Calculated properties

Cd3S2Te2Zn in P3m1 was studied in r2SCAN+SOC, where its calculated band gap equals 0.29 eV.
AuMg2Sn(110) surface in P4/mmm (9.2 Å slab) was studied in HSE06 (remark: doubtful), where its density of states within about 0.2 eV of the Fermi level equals 0.329 states/eV per atom.
Se at the Te position in tetradymite (Bi2STe2) (1 of 14 replaced) was studied in r2SCAN+D3(BJ), where its lattice constant a equals 4.243 Å, its lattice constant c equals 30.41 Å, its mean distance from the doped site to its 3 nearest neighbours equals 2.853 Å and its change in volume per atom equals -0.747 %.
Within optPBE-vdW, Co at the Fe position in FeScSi in P4/nmm (1 of 8 replaced) (remark: doubtful: it includes the strain energy of another functional's geometry) is found to have a substitution energy of -0.41 eV.
Within vdW-DF-C09, tritin tetroxide(100) surface in Pbam (18.2 Å slab) (remark: doubtful: it includes the strain energy of another functional's geometry) is found to have a surface energy of 0.48 J/m2.
Within PBEsol, ordered Ga0.5In0.5As(110) surface in Pmc21 (3.6 Å slab) is found to have a surface energy of 0.46 J/m2.
Within PBEsol, a neutral F interstitial defect in trigonal lithium niobate (40-atom host supercell, chemical potentials taken from the elemental phases) is found to have a formation energy of 0.20 eV.
Within r2SCAN+D3(BJ), SSe2TeZn4(11-20) surface in R3m (10.0 Å slab) is found to have an electron affinity of 3.48 eV.
Sn at the Ga position (next to 8 Ga and 4 Hf) in ordered Hf0.5Zr0.5Ga3 in P4/mmm (1 of 24 replaced) was studied in LDA (remark: doubtful), where its substitution energy equals 0.97 eV.
Within HISS, a neutral Pd interstitial in TiPd5Si in P4/mmm (28-atom cell) is found to have a density of states within about 0.4 eV of the Fermi level of 0.197 states/eV per atom.
Within r2SCAN, Ge at the Ga position in AgCd2GaTe4 in I-42m (1 of 4 replaced) is found to have a substitution energy of 1.53 eV.
Within r2SCAN+rVV10, Co2Ni5Pt2(100) surface in C2/m (10.2 Å slab) is found to have a density of states within about 0.2 eV of the Fermi level of 0.975 states/eV per atom, a spin polarisation near the Fermi level of -73.00 % and a largest spin moment on one atom of 2.201 μB.
A neutral Ir monovacancy in cesium hexafluoroiridate(IV) in Fm-3m (36-atom supercell) was studied in HISS, where its net spin moment of the cell equals 7 μB and its largest spin moment on one atom equals 1.181 μB.
Within r2SCAN, Au4Cu4Ge in I4/mmm is found to have a density of states within about 0.2 eV of the Fermi level of 0.287 states/eV per atom.
Within HISS, CuSc6Te2 in P-62m is found to have a density of states within about 0.4 eV of the Fermi level of 0.649 states/eV per atom.
Within r2SCAN+D3(BJ), B at the Ga position (site 1 of 3) in As2Ga3In3Sb4 in Pmm2 (1 of 6 replaced) is found to have a substitution energy of 1.84 eV.
Ba4Mg3 in I4/mmm was studied in PBEsol (remark: without LO-TO splitting), where its highest zone-center phonon frequency equals 170 cm-1.
Within r2SCAN, CdSe2TeZn2(11-20) surface in P3m1 (6.3 Å slab) is found to have an electron affinity of 3.66 eV.
A neutral Au-on-Zn antisite in Au2Mg3Zn2 in Cmmm (28-atom supercell) was studied in r2SCAN+D4 (remark: doubtful), where its density of states within about 0.4 eV of the Fermi level equals 0.252 states/eV per atom.
Within r2SCAN, Na at the Pt position (site 3 of 3) in tetragonal AlPt3 in P4/mbm (1 of 24 replaced) (remark: doubtful: a label or description may not fit the structure that was computed) is found to have a substitution energy of 0.88 eV.
Within r2SCAN+rVV10, Pt substituting for Zn in wurtzite ZnS in P63mc (1 in 18) is found to have a net spin moment of the cell of 2 μB and a largest spin moment on one atom of 0.899 μB.
Ir2Rh3(010) surface in P21/m (3.8 Å slab) was studied in HSE06, where its calculated band gap equals 0.00 eV.
Y at the Sr position in double perovskite strontium aluminum tantalate in Fm-3m (12.5% Y doping) was studied in HSE06, where its calculated widest gap near the Fermi level equals 5.293 eV and its calculated gap between filled and empty levels equals 0.000 eV.
When undoped BaSi2 (orthorhombic BaSi2 type, Pnma) is measured, the band gap is 1.3 eV (300 K, indirect). Mg at the Si position (site 2 of 3) in orthorhombic barium disilicide in Pnma (1 of 16 replaced) was studied in vdW-DF-cx, where its calculated widest gap near the Fermi level equals 0.484 eV and its calculated gap between filled and empty levels equals 0.484 eV.
Ge at the Sn position (6-fold site) in CaO4Sn2 in Imma (1 of 8 replaced) was studied in r2SCAN, where its substitution energy equals 0.22 eV.
Within PBEsol, Zr at the Ti position in AlCoPtTi in I-4m2 (1 of 8 replaced) (remark: doubtful: the average over energy may be far from the value at the Fermi level itself, and can even change the other way) is found to have a density of states within about 0.4 eV of the Fermi level of 0.628 states/eV per atom.
Within HSE06, a neutral C monovacancy (site 1 of 5) in C5Ti3WZr in R3m (40-atom host supercell, chemical potentials taken from the elemental phases) (remark: doubtful: it includes the strain energy of another functional's geometry) is found to have a formation energy of 0.94 eV.
Within HSE06, a neutral P monovacancy in N2PZr4 in Cmcm (28-atom host supercell, chemical potentials taken from the elemental phases) (remark: doubtful: it includes the strain energy of another functional's geometry) is found to have a formation energy of 3.41 eV.
Within r2SCAN, the (001) surface of NbW6Mo5 in Immm (13.4 Å film) is found to have a surface energy of 3.30 J/m2.
InLaMgSr in F-43m was studied in PBEsol, where its volume equals 31.1 Å³/atom.
MgScY2(110) surface in P4mm (9.9 Å slab) was studied in r2SCAN, where its work function equals 3.14 eV.
AuNiPt4 in P4/mmm was studied in WC (remark: doubtful), where its net magnetic moment equals 0.27 μB/atom.